Calculated properties

| Formula | Space group | Case | Functional | Remark | Result |
|---|---|---|---|---|---|
| HfSSe (Se/Hf/S, bottom to top) atop monolayer SnS$_2$, AbC BaC stacking | - | stacking sequence read from the bottom up, capital letters denote anions, lattice-matched by strain | LDA | not checked against measurements | valence band maximum relative to the vacuum above -5.827 eV; conduction band minimum relative to the vacuum above -5.433 eV |
| Sn | I4$_1$/amd | β-Sn structure, uniaxial tension along [110], other stress components relaxed | GGA-PBEsol | - | true tensile stress (at 1% tensile strain) 0.67 GPa; true tensile stress (at 2.5% tensile strain) 1.56 GPa; true tensile stress (at 5% tensile strain) 2.82 GPa; true tensile stress (at 7.5% tensile strain) 3.67 GPa; true tensile stress (at 8.8% tensile strain) 3.91 GPa; true tensile stress (at 10% tensile strain) 4.02 GPa |
| alpha-CaF$_2$ | - | Na atom occupying a Ca lattice site, μ$_{tot}$(q = 0) = 1 μB, μ$_{tot}$(q = -1) = 0 μB | HISS | such values missed their lab check | effective phonon energy (charge 0, along the 0/-1 configuration coordinate) 46 meV; relaxation energy (charge -1, from the geometry of charge 0) 3.67 eV; Huang Rhys factor (charge -1, from the geometry of charge 0) 99; effective phonon energy (charge -1, along the 0/-1 configuration coordinate) 35 meV; emission width at 0 K (electron capture at charge 0) 1.02 eV |
| Ta$_4$N$_5$ | I4/m | diffusion of interstitial K | r²SCAN | not checked against measurements | migration barrier (in all three dimensions) 5.33 eV; solution energy at the highest saddle (against bulk K) 9.52 eV |
| 3C-SiC | F-43m | Cu on Si's site, charge -1, 2 unpaired electrons, no free-carrier scattering, 1e20 defects/cm³ | HSE06 (partly with r2SCAN force constants) + T-matrix and Boltzmann transport | the same calculation in r2SCAN missed its lab check on dopants that give free carriers; the defect's scattering is probably a little low; leaves out scattering by the defect's spin or reorientation; may not be converged in the phonon mesh; rough, as its electronic state depends on the k-points | reduction of the lattice thermal conductivity at 300 K 73 %; added thermal resistivity at 300 K 5.0 m K/kW |
| Ru(0001), with a quarter layer of O in hcp hollows (2×2) | - | band of the antisymmetric deformation of CH3 bonded to N (mixed with the umbrella of CH3 bonded to N; the 3rd highest in wavenumber of 3 such; one mode per cell) at the reacting site after the step SiMe3(NMe2) → SiMe3* + NMe2*, 1.0 nm² cell | rev-vdW-DF2 | not checked against measurements; the product may have lower forms | infrared intensity (per cell, field normal to the surface) 0.3 km/mol |
| Al,Ta-codoped polar orthorhombic ZrO$_2$ (Pca2₁) with 6.25% Al and 6.25% Ta on the cation sites | - | (001)-oriented film at -2% biaxial strain, single Zr$_{28}$Al$_2$Ta$_2$O$_{64}$ special quasirandom structure, lowest unconstrained polarization-switching path found for 32 formula units | r²SCAN | not checked against measurements | switching barrier 24.8 meV per formula unit |
| AlN (wurtzite), Zn content 4.17% and Ge content 4.17% of cation sites | - | zero stress, single Al$_{44}$Zn$_2$Ge$_2$N$_{48}$ SQS, lowest-energy unconstrained switching path found, 48 f.u. reversed | r2SCAN+rVV10 | - | volume per cation site (at the transition state) 21.32 Å³; c/a ratio (at the transition state) 1.620; calculated band gap (at the transition state) 3.9 eV |
| Ti$_5$Si$_3$ | P6$_3$/mcm | Fe in an interstitial position | optB86b-vdW on r2SCAN geometries | not checked against measurements | solution energy (against bulk Fe) 0.78 eV |
| clean amorphous InGaZnO$_4$ after addition of HBr at 0.9 nm⁻² | - | recoil ejection of Br from the surface, outermost surface Br, 2-fold coordinated to Zn, kicked straight out along the normal, lateral cell area 1.16 nm², 0 K | r2SCAN molecular dynamics | not checked against measurements; a learned potential made the glass | outward kinetic energy left to the Br once it has escaped (estimated after a recoil of 6.345 eV) 1.99 eV |
| reaction Mo(PhMe)2* + O* → Mo(cyclo[C(CH2)CHCHCHCHCH])(PhMe)* + OH* on Mo(110) precovered with 9.1 O per nm² | - | 1.75 nm² surface supercell | harmonic transition-state theory on r2SCAN+rVV10//rev-vdW-DF2 | the same calculation in rev-vdW-DF2 missed its lab check on clean surfaces' barriers; includes a transfer of charge that depends on the cell, and is probably overstated; the barrier may be too high, as the path starts above the reactants' lowest state; may be too fast, as any rise to the separated fragments isn't counted | log10 of the forward rate constant in s⁻¹ (200 °C, per site at unit coverages) -5.2; log10 of the forward rate constant in s⁻¹ (300 °C, per site at unit coverages) -2.2; log10 of the forward rate constant in s⁻¹ (400 °C, per site at unit coverages) -0.1 |
| Si(001)-(2×1) slab with the remaining surface sites passivated by hydrogen | - | band of the antisymmetric deformation of CH3 bonded to Si (2 modes per cell) at the reacting site after the step SiH3CH3(g) → SiH3* + CH3* (at the two atoms of one dimer (bare Si and bare Si)), 2.4 nm² supercell | GGA-PBEsol | not checked against measurements; the product may have lower forms; rough, from few k-points | infrared intensity (per cell, summed over both in-plane directions) 8.9 km/mol |
| cyclo[C(CH$_2$CH$_3$)(SiCl)CHCHCHCH]* → EtCp* + SiCl* on Co/Si-terminated CoSi$_2$(110) | - | - | harmonic transition-state theory on r2SCAN+rVV10//rev-vdW-DF2 | the same calculation in rev-vdW-DF2 missed its lab check on barriers | log10 of the forward rate constant in s⁻¹ (200 °C) 6.5; log10 of the forward rate constant in s⁻¹ (300 °C) 7.8; log10 of the forward rate constant in s⁻¹ (400 °C) 8.7; log10 of the backward rate constant in s⁻¹ (300 °C, per site at unit coverages) 1.1 |
| pristine p(2×2)-reconstructed Ge(100) with buckled dimers | - | N atom (in C8H24N4Ta; bonded to 2 C and Ta; N-C 1.45 to 1.46 Å, N-Ta 1.96 Å; one of 2 alike) of the adsorbed product of the step Ta(NMe2)5 → Ta(NMe2)4* + NMe2*, at a coverage of 0.78/nm² | r2SCAN ΔSCF on r2SCAN+rVV10 geometries | its lab check passed, but had no case like this; the product may have lower forms | core-level N 1s binding energy (from the vacuum level of the adsorbate-free surface, calibrated to one measured line) 403.40 eV |
| free-standing (100) slab of antipolar orthorhombic (Pbca) HfO$_2$ with 6 cation layers | - | indexing cell 10.0 × 5.2 × 5.0 Å, biaxial strain: -3%, adsorbates: none | HSE06 on r2SCAN+rVV10 geometries | this method missed its lab check; it may have no barrier to the lower form; only metastable; the k-mesh can miss a band edge | ionisation energy (from the bulk band edge, face with the higher vacuum level) 9.10 eV; ionisation energy (from the bulk band edge, face with the lower vacuum level) 9.04 eV |
| bare hexagonal La2O3(0001) | - | O atom (bonded to H and C, and to 2 La of the surface) of intact adsorbed HCOOH, coverage 0.83 per nm² | PBEsol ΔSCF on r2SCAN+rVV10 geometries | its lab check passed, but had no case like this; at best metastable, as a reacted form is lower; a bond of the surface opens; a little less sure, as it converged slowly | core-level O 1s binding energy (from the vacuum level of the adsorbate-free surface, calibrated to one measured line) 537.03 eV |
| C | Fd-3m | N on C's site next to a vacancy of C, net spin 0 μB at charge +1 and 1 μB at charge 0 | HSE06 | may be a broken-symmetry spin state | transition level above valence band (+1/0) 0.87 eV; transition level below conduction band (+1/0) 4.43 eV |
| tetragonal (P42/nmc) Hf0.5Zr0.5O2 with Sr on 3.12% of the cation sites and W on 3.12% of the cation sites | - | stress-free, one quasi-random Hf15Zr15SrWO64 cell | HSE06 on r2SCAN+rVV10 geometries | the same calculation in r2SCAN+rVV10 missed its lab check | energy relative to the polar Pca21 phase 30.2 meV per formula unit |
| α-cristobalite SiO$_2$(101) surface with 4.9 single silanol groups per nm² | - | surface O atom (bonded to H and Si, and to Ni of the adsorbate; donating an H bond to O; 0.3 Å below the adsorbate-free surface's top heavy atom) beside the adsorbed product of the step O-Ni(C5H5)* + HCOOH → O-Ni(O2CH)* + CpH (earlier: NiCp2 binds at O-H and loses Cp as CpH), at a coverage of 0.61/nm² | r2SCAN ΔSCF on r2SCAN+rVV10 geometries | its lab check passed, but had no case like this; the product may have lower forms | core-level O 1s binding energy (from the vacuum level of the adsorbate-free surface, calibrated to one measured line) 539.33 eV; core-level O 1s binding-energy shift (relative to the substrate's own line) 1.36 eV; initial-state part of the O 1s shift (relative to the substrate's own line) 1.21 eV; final-state (screening) part of the O 1s shift (relative to the substrate's own line) 0.15 eV |
| amorphous phase of In-Ga-Zn-O with 2:1:2 cation stoichiometry | - | Ga atom (bonded to 4 O; 3.60 Å from the defect) at an O vacancy with one H 2.3 Å away (charge -1; as H on metal; the missing O was bonded to 2 In and 1 Zn; the metals nearest to the vacant site are In at 1.6 Å, In at 1.8 Å, Zn at 2.3 Å, Zn at 2.8 Å and Zn at 3.3 Å) | HSE06 on r2SCAN geometries | such values missed their lab check; a learned potential made the glass; metals trap two of the electrons, and in HSE06 such forms are almost never as stable as charge +1 | quadrupole coupling C_Q of ⁷¹Ga 30.9 MHz |
| otherwise H-covered Si0.75Ge0.25(001)-2×1 | - | band of the antisymmetric Si-H stretch of SiH3 bonded to Si (4 modes per cell) at the reacting site after the step Si2H6(g) → SiH3* + SiH3* (at the two atoms of one dimer (bare Si and bare Si)), 2.4 nm² cell | GGA-PBEsol | not checked against measurements; the product may have lower forms | infrared intensity (per cell, field normal to the surface) 14 km/mol |
| zircon-type HfSiO$_4$ | - | Fe atom occupying a Hf lattice site, μ$_{tot}$(q = -1) = 5 μB, μ$_{tot}$(q = -2) = 4 μB | DD-r2SCAN | - | transition level above valence band (-1/-2) 4.83 eV; transition level below conduction band (-1/-2) 3.76 eV |
| amorphous phase of In-Ga-Zn-O with 2:3:1 cation stoichiometry | - | O atom (bonded to 1 In, 1 Ga and 1 Zn; 3.67 Å from the defect) at an O vacancy (charge +2; the missing O was bonded to 1 In and 2 Ga; nearest metals In at 1.9 Å, Ga at 2.5 Å, Ga at 2.6 Å, Ga at 3.0 Å and Ga at 3.3 Å) | r²SCAN | such values missed their lab check; a learned potential made the glass | quadrupole coupling C_Q of ¹⁷O 4.96 MHz; field-gradient asymmetry η 0.32 |
| zinc at the coincidence-lattice interface of rhodium (111) with the oxygen-terminated (0001) face of α-quartz SiO$_2$ | - | solute occupying the most open Rh site, one per 0.81 nm², surface cells matched 13:4, rotated by 13.9°, SiO$_2$ strained -1.5% and -1.5% | r²SCAN | not checked against measurements; an idealized interface, with no sites tried inside the SiO2 | segregation energy from a substitutional site in bulk Rh (negative if bound) -0.64 eV |
| HfF$_4$(100) with a single HfF$_4$ unit added | - | reaction HfI* + F* + HI(g) → HfI2* + HF(g) at the added Hf atom (originally bonded to 6 F), surface unit cell of 1.52 nm² | r2SCAN+rVV10 | not checked against measurements | reaction energy of the ligand's uptake 0.40 eV |
| thermal ALD process for MoSi$_2$ with a MoOCl$_4$ dose, then a SiH$_4$ dose, on Mo/Si-terminated tetragonal MoSi$_2$(110) | - | doses: 10 Pa for 2 s then 100 Pa for 10 s, with 5 s purges | a mean-field microkinetic model on rev-vdW-DF2 (worse than guessing on published processes) | this model missed its lab check; some by-products' volatility is assumed; no growth of MoSi2, with solid SiO2 favoured; that may be false, as this functional puts deposition too far uphill | net Mo growth per cycle (400 °C) 0.00 atoms/nm²; net Si growth per cycle (400 °C) 0.00 atoms/nm² |
| O-covered Ir(111) (0.25 ML, fcc sites, 2×2) | - | N atom (bonded to 3 C and Al) of intact adsorbed AlH3(NMe3), at a coverage of 0.98/nm² | r2SCAN on r2SCAN+rVV10 geometries | at best metastable, as a reacted form is lower | Bader charge of N (ground state) -1.28 e; Bader charge of N (with the core hole, counting its charge) -1.23 e; adsorbate's gain of Bader electrons with the core hole (which overstates the charge transfer) 0.28 |
| alpha-Al$_2$O$_3$ | R-3c | Ge-O pair (Ge$_{Al}$–O$_{i}$), charge 0, spin 1/2, about C1 symmetry, nucleus: Al with 7 O at 1.85 to 2.15 Å, 1.87 Å from the atom with the most spin | r2SCAN on HSE06 geometries | this charge is never the stable one | quadrupole coupling eQVzz/h of ²⁷Al 2.28 MHz; net spin on the atom (in its Voronoi cell) -0.007 electrons |
| CuAu-type InGaAs$_2$ | - | Tc atom occupying a Ga lattice site, ordered model with indium and gallium on alternate (001) planes (actual alloy mostly disordered), defect charge 0 | r²SCAN | such values missed their lab check; one k-point can split like atoms by about 0.3 eV | initial-state As 3d binding-energy shift from the perfect crystal (mean over 4 atoms 2.4 Å from the defect's centre) -0.02 eV |
| alpha-TeO2 | P41212 | Sr on Te's site | r²SCAN | - | distance from the Sr atom to its nearest neighbour, O (charge 0) 2.40 Å; displacement of the Sr atom from the lattice site (charge 0) 0.62 Å; distance from the Sr atom to its nearest neighbour, O (charge -2) 2.42 Å; displacement of the Sr atom from the lattice site (charge -2) 0.56 Å |
| 2H-MoS$_2$:I (P63/mmc, [I] = 3.7×10²⁰ cm⁻³, 1% of S sites) | - | layered crystal in bulk form, neutral dopant superlattice, r2SCAN+rVV10 cell parameters of the undoped host, SOC excluded | r2SCAN on r2SCAN+rVV10 geometries | not checked against measurements; its carriers are neither clearly free nor bound | calculated mean energy of the majority-spin impurity band in the gap (above the valence band edge) 0.94 eV; calculated bottom of the majority-spin impurity band in the gap (above the valence band edge) 0.87 eV; calculated top of the majority-spin impurity band in the gap (above the valence band edge) 1.00 eV; filling of the majority-spin impurity band in the gap 47 %; share on I of the majority-spin impurity band in the gap 9 %; share on I's neighbors of the majority-spin impurity band in the gap 49 % |
| encounter complex of Ni(acac)2 and HN(CH$_3$)$_2$ prior to gas-phase protonolysis of an acac ligand, forming Ni(N(CH$_3$)$_2$)(acac) + Hacac | - | triplet; Hacac: acetylacetone (enol), acac: acetylacetonate | r2SCAN-D4//ωB97X-D3(BJ) (ωB97X-V for some structures) | not checked against measurements; a ground state's spin is unsure | enthalpy at 298 K relative to the separated reactants -94.4 kJ/mol |